Q: What does PBE give for a neutral N interstitial in TiTaNbC3 in P3m1 (24-atom cell, from the pure elements)?
A: The formation energy is 3.65 eV.

Q: What does rev-vdW-DF2 give for a neutral H interstitial in In3GaAl2N6 in P3m1 (36-atom cell, from the pure elements) (remark: doubtful: it includes the strain energy of another functional's geometry)?
A: The formation energy is 1.78 eV.

Task: estimate the PBE result for a neutral O-site vacancy (V$_\text{O}$) (site 6 of 6) in ordered Hf$_{0.75}$Zr$_{0.25}$O$_2$ in Pmm2 (24-atom supercell, referenced to the pure elements) (remark: doubtful).
Answer: formation energy 6.08 eV

Task: estimate the PBE+D3(BJ) result for a neutral O interstitial in spinel MgGa2O4 in Fd-3m (28-atom cell, from the pure elements) (remark: doubtful: it includes the strain energy of another functional's geometry).
Answer: formation energy 2.27 eV

Q: What does PET-OMat-S (machine-learned potential) give for the neutral Al self-interstitial (Al$_\text{i}$) in wurtzite AlN in P6$_3$mc (-1.5% biaxial (0001) strain, 36-atom supercell, N-rich conditions)?
A: The formation energy is 11.66 eV.

Q: What does PET-OMat-S (machine-learned potential) give for a neutral Mg interstitial in CaMgC4 in Cm (24-atom cell, from the pure elements)?
A: The formation energy is 1.06 eV.

Task: estimate the LAK result for a neutral Se-on-S antisite (site 1 of 5) in Hf2Sn2S7Se in Cm (24-atom cell, from the pure elements) (remark: doubtful: it includes the strain energy of another functional's geometry).
Answer: formation energy 0.56 eV

Task: estimate the PBE result for a neutral C-site vacancy (V$_\text{C}$) in Cs$_2$PtC$_2$ in P$\bar{3}$m1 (30-atom supercell, referenced to the pure elements) (remark: doubtful: it includes the strain energy of another functional's geometry).
Answer: formation energy 4.07 eV

Q: What does PET-OMat-S (machine-learned potential) give for a neutral Hf vacancy in HfO2 in P42/nmc (24-atom cell, Hf-rich)?
A: The formation energy is 16.27 eV.

Q: What does MACE-MPA-0 (machine-learned potential) give for a neutral Ga-on-In antisite in a sheet of InGaS2 (36-atom cell, from the pure elements)?
A: The formation energy is -0.39 eV.

Q: What does PBEsol give for neutral antisite Ga on the Al sublattice (Ga$_\text{Al}$) (next to 1 N) in Ga$_2$Al$_2$N$_3$P in P3m1 (32-atom supercell, referenced to the pure elements)?
A: The formation energy is 0.69 eV.

Task: estimate the r²SCAN result for a neutral O-site vacancy (v$_\text{O}$) (next to 2 Nb and 1 V) in VNbO$_4$ in P2$_1$/c (36-atom supercell, referenced to the pure elements) (remark: doubtful: it includes the strain energy of another functional's geometry).
Answer: formation energy 6.13 eV

Q: What does PW91 give for a neutral W-site vacancy (V$_\text{W}$) (site 1 of 2) in ordered W$_{0.5}$Mo$_{0.5}$N in P3m1 (32-atom supercell, referenced to the pure elements) (remark: doubtful: it includes the strain energy of another functional's geometry)?
A: The formation energy is -0.26 eV.

Q: What does TPSS give for neutral antisite Co on the Cu sublattice (Co$_\text{Cu}$) (next to 8 Al and 3 Co) in CoAgCu$_2$Al$_6$ in P3m1 (30-atom supercell, referenced to the pure elements) (remark: doubtful: it includes the strain energy of another functional's geometry)?
A: The formation energy is -0.82 eV.

Task: estimate the rVV10 result for a neutral Pd-site vacancy (V$_\text{Pd}$) in IrPt$_2$PdSi$_4$ in Pm ((001) biaxial strain ε = +2% (indexed on the ordered crystal's axes), 32 atoms per cell, elemental reference states) (remark: doubtful: it includes the strain energy of another functional's geometry).
Answer: formation energy 1.82 eV

Task: estimate the BLYP result for a neutral O vacancy (next to 1 Ta and 1 Ti) in Ba2TiTaO6 in P4/mmm (30-atom cell, from the pure elements) (remark: doubtful: it includes the strain energy of another functional's geometry).
Answer: formation energy 6.53 eV

Task: estimate the r²SCAN result for a neutral Si-site vacancy (V$_\text{Si}$) (site 5 of 10) in TiCoPd$_3$Si$_{10}$ in Cm (45-atom supercell, referenced to the pure elements) (remark: doubtful: it includes the strain energy of another functional's geometry).
Answer: formation energy 2.22 eV

Task: estimate the PBE result for a neutral Si interstitial in Si2GeSn in R3m (52-atom cell, from the pure elements) (remark: doubtful).
Answer: formation energy 2.68 eV

Task: estimate the PW91 result for a neutral Ga-site vacancy (V$_\text{Ga}$) (site 1 of 3) in ordered Ga$_{0.75}$Al$_{0.25}$As in Cm (32-atom supercell, referenced to the pure elements) (remark: doubtful: it includes the strain energy of another functional's geometry).
Answer: formation energy 3.19 eV

Task: estimate the MACE-MPA-0+D3(BJ) (machine-learned potential) result for a neutral Cd interstitial in Cd2I3Cl in R-3m (24-atom cell, from the pure elements).
Answer: formation energy 1.00 eV

Q: What does r²SCAN give for a neutral Ta-site vacancy (V$_\text{Ta}$) in TiTaSi$_2$ in P$\bar{6}$m2 (36-atom supercell, referenced to the pure elements) (remark: doubtful)?
A: The formation energy is 1.91 eV.

Q: What does PBE give for a neutral In-on-P antisite (site 3 of 3) in In3P2Sb in P2 (24-atom cell, from the pure elements)?
A: The formation energy is 1.46 eV.

Task: estimate the PBEsol result for a neutral Si-site vacancy (V$_\text{Si}$) (next to 4 C) in Si$_4$C$_3$Ge in P$\bar{4}$m2 (32-atom supercell, referenced to the pure elements) (remark: doubtful).
Answer: formation energy 4.20 eV

Q: What does PBE give for a neutral B-site vacancy (v$_\text{B}$) in hexagonal VB$_2$ (24-atom simulation cell, B-rich chemical potentials)?
A: The formation energy is 0.92 eV.

Task: estimate the r²SCAN+rVV10 result for a neutral Se-site vacancy (V$_\text{Se}$) (site 2 of 6) in SnGeSSe$_3$ in Pm (24-atom supercell, referenced to the pure elements) (remark: doubtful: it includes the strain energy of another functional's geometry).
Answer: formation energy 1.56 eV

Q: What does PET-OMat-S (machine-learned potential) give for a neutral Ti-site vacancy (V$_\text{Ti}$) in TiNbAlC in P$\bar{3}$m1 (32-atom supercell, referenced to the pure elements)?
A: The formation energy is 5.08 eV.

Task: estimate the r²SCAN+D3(BJ) result for a neutral Te interstitial in rhombohedral Sb2Te3 in R-3m (35-atom cell, Sb-rich).
Answer: formation energy 2.25 eV

Task: estimate the SevenNet-l3i5 (machine-learned potential) result for neutral antisite Ta on the Al sublattice (Ta$_\text{Al}$) (next to 8 Al and 4 Ta) in Ta$_2$AgAl$_5$ in P4/mmm (32-atom supercell, referenced to the pure elements).
Answer: formation energy 0.10 eV

Q: What does PBEsol give for a neutral O interstitial (O$_\text{i}$) in W$_2$Ta$_3$ in Fmmm (35-atom simulation cell, Ta-rich chemical potentials)?
A: The formation energy is -3.25 eV.

Q: What does MACE-MPA-0 (machine-learned potential) give for neutral antisite Si on the Ge sublattice (Si$_\text{Ge}$) in ordered Ge$_{1.5}$Si$_{1.5}$N$_4$ in P$\bar{6}$ (28-atom supercell, referenced to the pure elements)?
A: The formation energy is -2.40 eV.

Task: estimate the PBE result for a neutral Al-site vacancy (V$_\text{Al}$) in ordered Ga$_{0.5}$Al$_{0.5}$N in P3m1 (36-atom supercell, referenced to the pure elements).
Answer: formation energy 8.88 eV

Task: estimate the PBEsol result for a neutral Na-site vacancy (V$_\text{Na}$) in NaBiSSe in R3m (28-atom supercell, referenced to the pure elements).
Answer: formation energy 2.94 eV